Calculations on Br1 Cl5 Li6 in C2/m, no. 12 with r2SCAN shifted to the HSE06 gap yield a direct absorption onset at α = 1 μm⁻¹ of 7.32 eV, a calculated absorption onset relative to the band gap of 0.13 eV, a direct absorption onset at α = 10 μm⁻¹ of 7.82 eV, a direct absorption coefficient at 589 nm of 0.00 per μm and an ideal PCE at 0.5 μm absorber thickness (direct transitions only) of 0.0 %.
Calculations on K3HgMn2Cl9 in P-3m1 with r2SCAN+U+rVV10 shifted to the HSE06 gap yield a direct absorption onset at α = 1 μm⁻¹ of 2.99 eV, a calculated absorption onset relative to the band gap of 0.17 eV, a direct absorption onset at α = 10 μm⁻¹ of 3.83 eV, a direct absorption coefficient at 589 nm of 0.00 per μm and an ideal PCE at 0.5 μm absorber thickness (direct transitions only) of 4.7 %.
With r2SCAN+rVV10 shifted to the HSE06 gap, we obtain for Br1 Cl3 Pb1 Sn1 in Cmcm, no. 63 a direct absorption onset at α = 1 μm⁻¹ of 3.05 eV, a calculated absorption onset relative to the band gap of 0.02 eV, a direct absorption onset at α = 10 μm⁻¹ of 3.06 eV, a direct absorption coefficient at 589 nm of 0.00 per μm and an ideal PCE at 0.5 μm absorber thickness (direct transitions only) of 4.0 %.
Calculations on Cl7 K1 Mo2 O2 in C2/c, no. 15 with r2SCAN+U+rVV10 shifted to the HSE06 gap yield a direct absorption onset at α = 1 μm⁻¹ of 3.13 eV, a calculated absorption onset relative to the band gap of 0.49 eV, a direct absorption onset at α = 10 μm⁻¹ of 4.05 eV, a direct absorption coefficient at 589 nm of 0.00 per μm and an ideal PCE at 0.5 μm absorber thickness (direct transitions only) of 2.1 %.
With r2SCAN+U shifted to the HSE06 gap, we obtain for Co1 O6 Rh2 Ti1 in R3, no. 146 a direct absorption onset at α = 1 μm⁻¹ of 2.89 eV, a calculated absorption onset relative to the band gap of 0.11 eV, a direct absorption onset at α = 10 μm⁻¹ of 2.96 eV, a direct absorption coefficient at 589 nm of 0.00 per μm and an ideal PCE at 0.5 μm absorber thickness (direct transitions only) of 5.6 %.
Calculations on Cl2 O6 S2 Zn1 in P3̄, no. 147 with r2SCAN+rVV10 shifted to the HSE06 gap yield a direct absorption onset at α = 1 μm⁻¹ of 6.43 eV, a calculated absorption onset relative to the band gap of 0.29 eV, a direct absorption onset at α = 10 μm⁻¹ of 6.91 eV, a direct absorption coefficient at 589 nm of 0.00 per μm and an ideal PCE at 0.5 μm absorber thickness (direct transitions only) of 0.0 %.
Calculations on C₁₂H₁₃N₃O₂S in P1̄, no. 2 with r2SCAN+rVV10 shifted to the HSE06 gap yield a direct absorption onset at α = 1 μm⁻¹ of 4.03 eV, a calculated absorption onset relative to the band gap of 0.27 eV, a direct absorption onset at α = 10 μm⁻¹ of 4.09 eV, a direct absorption coefficient at 589 nm of 0.00 per μm and an ideal PCE at 0.5 μm absorber thickness (direct transitions only) of 0.0 %.
Calculations on Br5 Cs3 Rb2 in C2/m, no. 12 with r2SCAN+rVV10 shifted to the HSE06 gap yield a direct absorption onset at α = 1 μm⁻¹ of 5.55 eV, a calculated absorption onset relative to the band gap of 0.02 eV, a direct absorption onset at α = 10 μm⁻¹ of 6.24 eV, a direct absorption coefficient at 589 nm of 0.00 per μm and an ideal PCE at 0.5 μm absorber thickness (direct transitions only) of 0.0 %.
With r2SCAN+U shifted to the HSE06 gap, we obtain for Mn2GeO4 in Pnma a direct absorption onset at α = 1 μm⁻¹ of 3.45 eV, a calculated absorption onset relative to the band gap of 0.56 eV, a direct absorption onset at α = 10 μm⁻¹ of 5.26 eV, a direct absorption coefficient at 589 nm of 0.00 per μm and an ideal PCE at 0.5 μm absorber thickness (direct transitions only) of 1.8 %.
With r2SCAN shifted to the HSE06 gap + SOC, we obtain for F6 In1 Si1 Tl1 in P3m1, no. 156 a direct absorption onset at α = 1 μm⁻¹ of 4.66 eV, a calculated absorption onset relative to the band gap of 0.04 eV, a direct absorption onset at α = 10 μm⁻¹ of 4.81 eV, a direct absorption coefficient at 589 nm of 0.00 per μm and an ideal PCE at 0.5 μm absorber thickness (direct transitions only) of 0.0 %.
With r2SCAN shifted to the HSE06 gap, we obtain for tialite (Al₂TiO₅) a direct absorption onset at α = 1 μm⁻¹ of 5.10 eV, a calculated absorption onset relative to the band gap of 0.34 eV, a direct absorption onset at α = 10 μm⁻¹ of 5.47 eV, a direct absorption coefficient at 589 nm of 0.00 per μm and an ideal PCE at 0.5 μm absorber thickness (direct transitions only) of 0.0 %.
With r2SCAN shifted to the HSE06 gap, we obtain for F5 Rb1 Tc1 in C2/c, no. 15 a direct absorption onset at α = 1 μm⁻¹ of 4.43 eV, a calculated absorption onset relative to the band gap of 1.01 eV, a direct absorption onset at α = 10 μm⁻¹ of 4.48 eV, a direct absorption coefficient at 589 nm of 0.00 per μm and an ideal PCE at 0.5 μm absorber thickness (direct transitions only) of 0.1 %.
With r2SCAN shifted to the HSE06 gap, we obtain for Bi1 Eu1 O6 Ra2 in R3̄, no. 148 a direct absorption onset at α = 1 μm⁻¹ of 3.47 eV, a calculated absorption onset relative to the band gap of 0.16 eV, a direct absorption onset at α = 10 μm⁻¹ of 4.89 eV, a direct absorption coefficient at 589 nm of 0.00 per μm and an ideal PCE at 0.5 μm absorber thickness (direct transitions only) of 1.3 %.
With r2SCAN+U shifted to the HSE06 gap, we obtain for F6 Na4 Ni1 in R3̄c, no. 167 a direct absorption onset at α = 1 μm⁻¹ of 6.60 eV, a calculated absorption onset relative to the band gap of 0.16 eV, a direct absorption onset at α = 10 μm⁻¹ of 8.01 eV, a direct absorption coefficient at 589 nm of 0.00 per μm and an ideal PCE at 0.5 μm absorber thickness (direct transitions only) of 0.0 %.
With r2SCAN+rVV10 shifted to the HSE06 gap, we obtain for C₆H₁₂PN₃S in R3m, no. 160 a direct absorption onset at α = 1 μm⁻¹ of 5.74 eV, a calculated absorption onset relative to the band gap of 0.22 eV, a direct absorption onset at α = 10 μm⁻¹ of 5.87 eV, a direct absorption coefficient at 589 nm of 0.00 per μm and an ideal PCE at 0.5 μm absorber thickness (direct transitions only) of 0.0 %.
With r2SCAN shifted to the HSE06 gap, we obtain for F8 Rb2 Ti1 in C2/m, no. 12 a direct absorption onset at α = 1 μm⁻¹ of 5.53 eV, a calculated absorption onset relative to the band gap of 0.04 eV, a direct absorption onset at α = 10 μm⁻¹ of 5.70 eV, a direct absorption coefficient at 589 nm of 0.00 per μm and an ideal PCE at 0.5 μm absorber thickness (direct transitions only) of 0.0 %.
With r2SCAN+rVV10 shifted to the HSE06 gap, we obtain for C7H5Cl2NS in P21/c a direct absorption onset at α = 1 μm⁻¹ of 3.91 eV, a calculated absorption onset relative to the band gap of 0.13 eV, a direct absorption onset at α = 10 μm⁻¹ of 4.13 eV, a direct absorption coefficient at 589 nm of 0.00 per μm and an ideal PCE at 0.5 μm absorber thickness (direct transitions only) of 0.1 %.
With r2SCAN shifted to the HSE06 gap, we obtain for Cu1 H4 Li1 Rb2 in Fddd, no. 70 a direct absorption onset at α = 1 μm⁻¹ of 3.33 eV, a calculated absorption onset relative to the band gap of 0.15 eV, a direct absorption onset at α = 10 μm⁻¹ of 4.03 eV, a direct absorption coefficient at 589 nm of 0.00 per μm and an ideal PCE at 0.5 μm absorber thickness (direct transitions only) of 2.1 %.
With r2SCAN shifted to the HSE06 gap, we obtain for NaCaSiO3(OH) in P21 a direct absorption onset at α = 1 μm⁻¹ of 6.92 eV, a calculated absorption onset relative to the band gap of 0.62 eV, a direct absorption onset at α = 10 μm⁻¹ of 7.64 eV, a direct absorption coefficient at 589 nm of 0.00 per μm and an ideal PCE at 0.5 μm absorber thickness (direct transitions only) of 0.0 %.
Calculations on Br6 Ga1 K3 Na2 in C2/m, no. 12 with r2SCAN+rVV10 shifted to the HSE06 gap yield a direct absorption onset at α = 1 μm⁻¹ of 4.28 eV, a calculated absorption onset relative to the band gap of 0.03 eV, a direct absorption onset at α = 10 μm⁻¹ of 4.88 eV, a direct absorption coefficient at 589 nm of 0.00 per μm and an ideal PCE at 0.5 μm absorber thickness (direct transitions only) of 0.0 %.
With r2SCAN+rVV10 shifted to the HSE06 gap, we obtain for C₆H₁₁NO in C2/c, no. 15 a direct absorption onset at α = 1 μm⁻¹ of 6.21 eV, a calculated absorption onset relative to the band gap of 0.15 eV, a direct absorption onset at α = 10 μm⁻¹ of 6.40 eV, a direct absorption coefficient at 589 nm of 0.00 per μm and an ideal PCE at 0.5 μm absorber thickness (direct transitions only) of 0.0 %.
Calculations on B2 Br4 Cl2 in Pm, no. 6 with r2SCAN+rVV10 shifted to the HSE06 gap yield a direct absorption onset at α = 1 μm⁻¹ of 5.30 eV, a calculated absorption onset relative to the band gap of 0.46 eV, a direct absorption onset at α = 10 μm⁻¹ of 5.53 eV, a direct absorption coefficient at 589 nm of 0.00 per μm and an ideal PCE at 0.5 μm absorber thickness (direct transitions only) of 0.0 %.
With r2SCAN+rVV10 shifted to the HSE06 gap, we obtain for C8H12O2 in P-1 a direct absorption onset at α = 1 μm⁻¹ of 7.00 eV, a calculated absorption onset relative to the band gap of 0.26 eV, a direct absorption onset at α = 10 μm⁻¹ of 7.28 eV, a direct absorption coefficient at 589 nm of 0.00 per μm and an ideal PCE at 0.5 μm absorber thickness (direct transitions only) of 0.0 %.
With r2SCAN shifted to the HSE06 gap, we obtain for SrP2O6 in C2/c a direct absorption onset at α = 1 μm⁻¹ of 8.24 eV, a calculated absorption onset relative to the band gap of 0.65 eV, a direct absorption onset at α = 10 μm⁻¹ of 9.04 eV, a direct absorption coefficient at 589 nm of 0.00 per μm and an ideal PCE at 0.5 μm absorber thickness (direct transitions only) of 0.0 %.